Q: What does HSE06-D3(BJ)//r²SCAN+rVV10 give for the etch step (*O)2TiF2 + HF(g) + H2O(g) → (*O)TiF3 + *OH + H2O(g) (HF breaking the Ti-O back bond, with H2O as the proton's relay; once the site has reacted with 1 HF; Ti in place of the reacting Si atom; the site also has a dative bond to *OH) on α-cristobalite SiO₂(101) slab terminated by 4.9 single Si–OH groups per nm² of surface (cell area 1.63 nm²) (remark: the path runs on past a lower adduct)?
A: The calculated electronic gap of the thin product slab (surface states included, no gas-phase products present) is 5.19 eV, the top of the slab's occupied states relative to vacuum at the end of the step, with any evolved gas removed is -8.96 eV and the lowest unoccupied energy level of the slab relative to vacuum after the reaction step and removal of any gaseous product is -3.77 eV.